We ran DFT-PBEsol on Ta substituting for W (site 1 of 2) in Ca3WO6 (R-3) (1 in 4) and found that its total spin magnetic moment of the cell is 1 μB and its highest spin magnetic moment among all atomic sites is 0.083 μB.
When substitutional lead on the bismuth site (Pb_Bi) in AgBiF4 (I4_1md, No. 109) (1 out of 4) is calculated with DFT (r2SCAN), the total spin magnetic moment of the cell is 1 μB and the highest spin magnetic moment among all atomic sites is 0.343 μB.
When a neutral H interstitial in Cu3VSe4 (P-43m) (32-atom cell) is calculated with DFT-PBEsol, the total spin magnetic moment of the cell is 1.003 μB and the highest spin magnetic moment among all atomic sites is 0.731 μB.
We ran DFT-PBEsol on substitutional osmium on the ruthenium site (Os_Ru) in SrRu2O6 (P-31m, No. 162) (1 out of 6) and found that its total spin magnetic moment of the cell is 0.002 μB and its highest spin magnetic moment among all atomic sites is 0.986 μB.
We ran r2SCAN+D3(BJ) on N substituting for O (site 1 of 3) in V3O7 (Pmmn) (1 in 28) and found that its total spin magnetic moment of the cell is 3 μB and its highest spin magnetic moment among all atomic sites is 0.631 μB.
We ran DFT (r2SCAN) on the neutral oxygen vacancy (Vac_O) (5-fold site) in K2BaMnV2O8 (P-3m1, No. 164) (supercell size: 28 atoms) and found that its total spin magnetic moment of the cell is 10 μB and its highest spin magnetic moment among all atomic sites is 4.294 μB.
When Sb substituting for Cd (site 3 of 4) in MgCd2STe2 (Cm) (1 in 12) is calculated with DFT-PBEsol (remark: doubtful: the moment doesn't fit the electron count, so bands are partly filled on this k-mesh), the total spin magnetic moment of the cell is 0.750 μB and the highest spin magnetic moment among all atomic sites is 0.235 μB.
When the neutral germanium vacancy (V_Ge) (site 2 of 3) in FeGe3 (P-1, No. 2) (supercell size: 32 atoms) is calculated with DFT (LDA), the total spin magnetic moment of the cell is 0.001 μB and the highest spin magnetic moment among all atomic sites is 0.001 μB.
When substitutional bismuth on the tin site (Bi_Sn) in K2CdSn (Cmcm, No. 63) (1 out of 8) is calculated with DFT (LDA) (remark: doubtful), the total spin magnetic moment of the cell is 0.000 μB and the highest spin magnetic moment among all atomic sites is 0.000 μB.
When neutral interstitial selenium (Se_i) in NaCuMnSe2 (Cm, No. 8) (supercell size: 30 atoms) is calculated with BEEF-vdW, the total spin magnetic moment of the cell is 0.002 μB and the highest spin magnetic moment among all atomic sites is 3.939 μB.
When substitutional lithium on the niobium site (Li_Nb) in C15 NbCo2 (1 out of 8) is calculated with OFR2 (remark: doubtful), the total spin magnetic moment of the cell is 6.186 μB and the highest spin magnetic moment among all atomic sites is 0.418 μB.
We ran DFT-PBEsol on the neutral lead vacancy (V_Pb) in AgPbBr3 (Pm, No. 6) (supercell size: 35 atoms) (remark: doubtful) and found that its total spin magnetic moment of the cell is 0.324 μB and its highest spin magnetic moment among all atomic sites is 0.030 μB.
We ran r2SCAN+rVV10 on substitutional scandium on the titanium site (Sc_Ti) in ordered BaZr0.5Ti0.5O3 (P4mm, No. 99) (1 out of 4) and found that its total spin magnetic moment of the cell is 0.942 μB and its highest spin magnetic moment among all atomic sites is 0.122 μB.
When substitutional nickel on the germanium site (Ni_Ge) in chalcopyrite cadmium germanium diphosphide (1 out of 8) is calculated with DFT (LDA) (remark: doubtful), the total spin magnetic moment of the cell is 0.171 μB and the highest spin magnetic moment among all atomic sites is 0.069 μB.
When the neutral calcium vacancy (V_Ca) in CaNi2P2O8 (R-3, No. 148) (supercell size: 52 atoms) is calculated with r2SCAN+rVV10, the total spin magnetic moment of the cell is 2 μB and the highest spin magnetic moment among all atomic sites is 1.787 μB.
When substitutional germanium on the sulfur site (Ge_S) in hawleyite (cadmium(II) sulfide) (1 out of 16) is calculated with DFT (r2SCAN), the total spin magnetic moment of the cell is 1.998 μB.
We ran DFT (r2SCAN) on substitutional chromium on the magnesium site (Cr_Mg) in cubic dimagnesium silicide (1 out of 32) and found that its total spin magnetic moment of the cell is 4.002 μB and its highest spin magnetic moment among all atomic sites is 3.825 μB.
We ran rVV10 on substitutional germanium on the tungsten site (Ge_W) in 2H-tungsten(IV) telluride (P6_3/mmc, No. 194) (1 out of 8) (remark: doubtful) and found that its total spin magnetic moment of the cell is 0.225 μB and its highest spin magnetic moment among all atomic sites is 0.024 μB.
When substitutional cadmium on the silicon site (Cd_Si) (site 2 of 2) in silicon(IV) oxide (Ibam, No. 72) (with 16.7% cadmium) is calculated with DFT (LDA), the total spin magnetic moment of the cell is 2 μB and the highest spin magnetic moment among all atomic sites is 0.433 μB.
When a zinc substitutional (Zn_Mn) (site 3 of 4) in elemental manganese (I-43m, No. 217) (1 out of 29) is calculated with DFT (r2SCAN) (remark: doubtful: the cells may be in different spin or electronic states, so their differences needn't come from the stated change), the total spin magnetic moment of the cell is 31.98 μB and the highest spin magnetic moment among all atomic sites is 4.146 μB.
When Mg2Ac4Ni2O11N (P4/mmm, No. 123) (middle pair) is calculated with BEEF-vdW, the total spin magnetic moment of the cell is 2.009 μB and the highest spin magnetic moment among all atomic sites is 0.502 μB.
When a neutral Ba interstitial in BaPbOsO6 (P312) (27-atom cell) is calculated with LAK, the total spin magnetic moment of the cell is 2 μB and the highest spin magnetic moment among all atomic sites is 0.631 μB.
We ran r2SCAN+D3(BJ)-ATM on the neutral hydrogen vacancy (V_H) (14-fold site) in Sr7H12Br2 (P-6, No. 174) (supercell size: 63 atoms) and found that its total spin magnetic moment of the cell is 1 μB and its highest spin magnetic moment among all atomic sites is 0.028 μB.
When substitutional arsenic on the lead site (As_Pb) (site 1 of 2) in lead tetroxide (Pbam, No. 55) (1 out of 12) is calculated with SOGGA (remark: doubtful), the total spin magnetic moment of the cell is 0.332 μB and the highest spin magnetic moment among all atomic sites is 0.074 μB.